At the ωB97M-V//ωB97X-D3(BJ) level, gaseous SiCl3(CH2CH2CH2) shows a ground-state spin multiplicity of 2.
At the ωB97M-V//ωB97X-D3(BJ) level, gaseous Rh(OAc)3⁺ (cation of: tris(acetato)rhodium) shows a ground-state spin multiplicity of 2.
At the ωB97M-V//PBE0-D3(BJ) level, gaseous Ag(dmp) (dmp: 3-dimethylaminopropyl) shows a ground-state spin multiplicity of 1.
At the ωB97M-V//ωB97X-D3(BJ) level, gaseous MoO(SiCl3)Cl2 shows a ground-state spin multiplicity of 2.
According to ωB97M-V//ωB97X-D3(BJ), gaseous OsI⁺ (cation of: osmium monoiodide) has a ground-state spin multiplicity of 5.
According to ωB97M-V//ωB97X-D3(BJ), gaseous Co(CH3O)Cp has a ground-state spin multiplicity of 4.
According to ωB97M-V//ωB97X-D3(BJ), gaseous SnH3⁻ (anion of: tin trihydride) has a ground-state spin multiplicity of 1.
At the ωB97M-V//PBE0-D3(BJ) level, gaseous [Mo(OEt)5]2 (remark: a ground state's spin is unsure) shows a ground-state spin multiplicity of 3.
According to ωB97M-V//ωB97X-D3(BJ), gaseous NiF(dmamp) (name: (1-dimethylamino-2-methyl-2-propoxo)fluoronickel) has a ground-state spin multiplicity of 3.
According to ωB97M-V//PBE0-D3(BJ), gaseous Rh(iPr-amd)3 (iPr-amd: N,N'-diisopropylacetamidinato) has a ground-state spin multiplicity of 1.
According to ωB97M-V//PBE0-D3(BJ), gaseous Fe(CO)4(N2) has a ground-state spin multiplicity of 1.
According to ωB97M-V//ωB97X-D3(BJ), gaseous W(CO)4(OH2)⁻ (anion of: aquatetracarbonyltungsten) has a ground-state spin multiplicity of 2.
At the ωB97M-V//ωB97X-D3(BJ) level, gaseous MoSCl2⁻ (anion of: dichlorosulfidomolybdenum) shows a ground-state spin multiplicity of 4.
At the ωB97M-V//ωB97X-D3(BJ) level, gaseous InMe(NHtBu)⁺ (cation of: (tert-butylamido)(methyl)indium) shows a ground-state spin multiplicity of 1.
According to ωB97M-V//ωB97X-D3(BJ), gaseous RuOBr⁻ (anion of: bromooxoruthenium) has a ground-state spin multiplicity of 5.
At the ωB97M-V//ωB97X-D3(BJ) level, gaseous FeH2⁻ (anion of: iron dihydride) shows a ground-state spin multiplicity of 4.
According to ωB97M-V//ωB97X-D3(BJ), gaseous Mo(HCOO)(OH)Cl2 has a ground-state spin multiplicity of 3.
At the ωB97M-V//ωB97X-D3(BJ) level, gaseous Ga(tBu)2⁻ (anion of: bis(tert-butyl)gallium) shows a ground-state spin multiplicity of 1.
According to ωB97M-V//ωB97X-D3(BJ), gaseous Ir(thd)(CO)2⁺ (cation of: dicarbonyl(2,2,6,6-tetramethyl-3,5-heptanedionato)iridium) has a ground-state spin multiplicity of 2.
At the ωB97M-V//ωB97X-D3(BJ) level, gaseous GaH(OiPr)⁻ (anion of: hydrido(isopropoxo)gallium) shows a ground-state spin multiplicity of 1.
According to ωB97M-V//PBE0-D3(BJ), gaseous RuF5 has a ground-state spin multiplicity of 4.
According to ωB97M-V//ωB97X-D3(BJ), gaseous P(SiH3)2⁺ (rearranged, cation of: bis(silyl)phosphorus) has a ground-state spin multiplicity of 1.
According to ωB97M-V//ωB97X-D3(BJ), gaseous InH(NEtMe)⁺ (cation of: (ethylmethylamido)hydridoindium) has a ground-state spin multiplicity of 1.
According to ωB97M-V//ωB97X-D3(BJ), gaseous FeH(CO)⁻ (anion of: carbonylhydridoiron) (remark: spin-contaminated) has a ground-state spin multiplicity of 3.
According to ωB97M-V//ωB97X-D3(BJ), gaseous RuO2F (name: fluorodioxoruthenium) has a ground-state spin multiplicity of 2.
At the ωB97M-V//PBE0-D3(BJ) level, gaseous MnBr shows a ground-state spin multiplicity of 7.
According to ωB97M-V//ωB97X-D3(BJ), gaseous C6F5⁻ (anion of: pentafluorophenyl radical) has a ground-state spin multiplicity of 1.
According to ωB97M-V//ωB97X-D3(BJ), gaseous Co(acac) (name: (acetylacetonato)cobalt) has a ground-state spin multiplicity of 3.
At the ωB97M-V//ωB97X-D3(BJ) level, gaseous Fe(acac)2⁻ (anion of: bis(acetylacetonato)iron) (remark: spin-contaminated) shows a ground-state spin multiplicity of 4.
According to ωB97M-V//PBE0-D3(BJ), gaseous Mn(SiH3)(CO)5 has a ground-state spin multiplicity of 1.
According to ωB97M-V//ωB97X-D3(BJ), gaseous TiFCl⁺ (cation of: chlorofluorotitanium) has a ground-state spin multiplicity of 2.
According to ωB97M-V//ωB97X-D3(BJ), gaseous AlMe2(NH3)⁻ (anion of: amminedimethylaluminium) has a ground-state spin multiplicity of 1.